Simulation summary

* Mg$_{2}$Pb$_{3}$S$_{5}$ (#12): HSE12 calculated widest gap near the Fermi level 0.866 eV, calculated gap between filled and empty levels 0.866 eV